First-principles data

Calculations on tetragonal Cu2BeGeTe4 (I-4) with HSEsol yield a magnetization M of 0.00 μB/atom.
With r2SCAN+rVV10, we obtain for tetragonal ScGeSe (P4/nmm) a magnetization M of 0.00 μB/atom.
Calculations on monoclinic Sc2Hf4Ta2C7 (C2/m) with r²SCAN yield a magnetization M of 0.00 μB/atom.
With r2SCAN+rVV10, we obtain for tetragonal BaLaH2OF (P4/nmm) a magnetization M of 0.00 μB/atom.
Calculations on triclinic SrLa12Sn2TcO24 (P-1) with r²SCAN (remark: the magnetic order is undecided) yield a magnetization M of 0.07 μB/atom.
With HSE, we obtain for BiInSe3 (R3m) a magnetization M of 0.00 μB/atom.
Calculations on monoclinic CaCd2ZnS4 (Pc) with r²SCAN yield a magnetization M of 0.00 μB/atom.
With r²SCAN, we obtain for hexagonal ScTa2AlB4 (P63/mmc) a magnetization M of 0.00 μB/atom.
Calculations on triclinic Cs4BeGa3Ti3O12(AsO4) (P1) with r²SCAN yield a magnetization M of 0.00 μB/atom.
With r²SCAN, we obtain for rhombohedral Co5Al3Ge2 (R-3m) a magnetization M of 0.30 μB/atom.
With r2SCAN+rVV10, we obtain for trigonal CuCo4Pd2Te12 (P-31m) a magnetization M of 0.00 μB/atom.
Calculations on orthorhombic NdNiSi2 (Cmcm) with r²SCAN (remark: 4f moments left out) yield a magnetization M of 0.00 μB/atom.
Calculations on rhombohedral SrCa2CdO4 (R-3m) with r²SCAN yield a magnetization M of 0.00 μB/atom.
With r²SCAN, we obtain for hexagonal Ni18SiSb17 (P-62m) a magnetization M of 0.00 μB/atom.
With r²SCAN, we obtain for orthorhombic Th2TiN3 (Immm) a magnetization M of 0.00 μB/atom.
Calculations on triclinic Na9Ti3AlAs8 (P1) with r2SCAN+rVV10 yield a magnetization M of 0.00 μB/atom.